{"formula": "polar orthorhombic Hf0.5Zr0.5O2 (space group Pca2_1) with 6.25% of the cations replaced by Ca and 6.25% by W", "case": "fully relaxed, one Hf14Zr14Ca2W2O64 SQS, uniform shift-across (SA) switching path through Pbcm, O passing through the cation planes", "xc": "r²SCAN+rVV10", "remark": "not checked against measurements", "activation barrier for ferroelectric switching [meV per formula unit]": 135.2, "energy of the polarization-reversed state with respect to the starting state, for a fixed dopant arrangement [meV per formula unit]": 1.3, "spontaneous polarization Ps (half the switched charge along c) [μC cm⁻²]": 67.6}
{"formula": "w-ZnO", "case": "(0001)-oriented film at +3% biaxial strain, lowest unconstrained polarization-switching path found for 48 formula units", "xc": "HSE06 on r²SCAN+rVV10 geometries", "remark": "not checked against measurements", "activation barrier for ferroelectric switching [meV per formula unit]": 49.0}
{"formula": "polar orthorhombic Hf0.5Zr0.5O2 (space group Pca2_1) with 6.25% of the cations replaced by La and 6.25% by Ta", "case": "fully relaxed, one Hf14Zr14La2Ta2O64 SQS, uniform shift-across (SA) switching path through Pbcm, O passing through the cation planes", "xc": "DFT (PBEsol)", "remark": "not checked against measurements", "activation barrier for ferroelectric switching [meV per formula unit]": 136.2, "energy of the polarization-reversed state with respect to the starting state, for a fixed dopant arrangement [meV per formula unit]": 0.5, "spontaneous polarization Ps (half the switched charge along c) [μC cm⁻²]": 67.7}
{"formula": "ZrO2:Y (Pca2₁, 6.25% cation-site substitution, 1.56% of O sites vacant for charge balance)", "case": "(111) film with εxx = εyy = +2% in the film plane, one Zr30Y2O63 SQS supercell, all polar units switched together via the tetragonal phase", "xc": "r²SCAN+rVV10", "remark": "not checked against measurements; the tetragonal structure is distorted", "activation barrier for ferroelectric switching [meV per formula unit]": 21.2, "energy of the polarization-reversed state with respect to the starting state, for a fixed dopant arrangement [meV per formula unit]": 11.4, "spontaneous polarization Ps (half the switched charge along c) [μC cm⁻²]": 41.9, "out-of-plane spontaneous polarization [μC cm⁻²]": 23.8}
{"formula": "Mg and Ti co-doped wurtzite GaN (12.5% and 12.5% of cation sites, respectively)", "case": "zero stress, one Ga36Mg6Ti6N48 SQS supercell, coherent switching path through the planar layered-hexagonal structure", "xc": "HSE06 on r²SCAN+rVV10 geometries", "remark": "not checked against measurements", "activation barrier for ferroelectric switching [meV per formula unit]": 300.7}
{"formula": "Zn and Ta co-doped wurtzite GaN (4.17% and 2.08% of cation sites, respectively)", "case": "zero stress, one Ga45Zn2TaN48 SQS supercell, coherent switching path through the planar layered-hexagonal structure", "xc": "DFT-LDA", "remark": "not checked against measurements", "activation barrier for ferroelectric switching [meV per formula unit]": 439.1, "energy of the polarization-reversed state with respect to the starting state, for a fixed dopant arrangement [meV per formula unit]": 0.7, "spontaneous polarization Ps (half the switched charge along c) [μC cm⁻²]": 135.5}
{"formula": "Hf0.5Zr0.5O2:Al (Pca2₁, 6.25% cation-site substitution, 1.56% of O sites vacant for charge balance)", "case": "(111)-oriented film at +2% epitaxial strain, biaxial, one Hf15Zr15Al2O63 special quasirandom structure, uniform switching in which polar layers become spacers and vice versa", "xc": "HSE06 on r²SCAN+rVV10 geometries", "remark": "not checked against measurements; the saddle didn't fully converge; the band's highest image may be no saddle; may be too low, as this method's own top may lie elsewhere; another path to the same state is lower", "activation barrier for ferroelectric switching [meV per formula unit]": 36.5}
{"formula": "dysprosium-doped wurtzite GaN (16.7% of cation sites)", "case": "zero stress, single Ga40Dy8N48 SQS, lowest-energy unconstrained switching path found, 48 f.u. reversed", "xc": "DFT-LDA", "remark": "not checked against measurements", "activation barrier for ferroelectric switching [meV per formula unit]": 93.4}
{"formula": "polar orthorhombic Hf0.5Zr0.5O2 (space group Pca2_1) with 6.25% of the cations replaced by Lu and 6.25% by Ta", "case": "fully relaxed, one Hf14Zr14Lu2Ta2O64 SQS, uniform shift-across (SA) switching path through Pbcm, O passing through the cation planes", "xc": "DFT (PBEsol)", "remark": "not checked against measurements", "activation barrier for ferroelectric switching [meV per formula unit]": 149.6, "energy of the polarization-reversed state with respect to the starting state, for a fixed dopant arrangement [meV per formula unit]": 0.1, "spontaneous polarization Ps (half the switched charge along c) [μC cm⁻²]": 66.9}
{"formula": "polar Pca2₁ phase of ZrO2 with 6.25 cat.% Ge", "case": "(001) film, in-plane biaxial strain -3%, a single quasi-random Zr30Ge2O64 configuration, best (lowest) unconstrained path found for reversing P in 32 f.u.", "xc": "r²SCAN+rVV10", "remark": "not checked against measurements; the path passes a structure below both polar states", "activation barrier for ferroelectric switching [meV per formula unit]": 8.6}
{"formula": "indium-doped wurtzite AlN (8.33% of cation sites)", "case": "ε = -3% (biaxial), (0001) film, Al44In4N48 SQS supercell, collective wurtzite-to-wurtzite inversion via the layered-hexagonal geometry", "xc": "HSE06 on r²SCAN+rVV10 geometries", "remark": "not checked against measurements", "activation barrier for ferroelectric switching [meV per formula unit]": 722.6}
{"formula": "ZrO2:Sr (Pca2₁, 3.12% cation-site substitution, 1.56% of O sites vacant for charge balance)", "case": "(001) film with εxx = εyy = -1% in the film plane, one Zr31SrO63 SQS supercell, all polar units switched together via the tetragonal phase", "xc": "DFT (PBEsol)", "remark": "not checked against measurements", "activation barrier for ferroelectric switching [meV per formula unit]": 38.0, "energy of the polarization-reversed state with respect to the starting state, for a fixed dopant arrangement [meV per formula unit]": 25.6, "spontaneous polarization Ps (half the switched charge along c) [μC cm⁻²]": 51.7}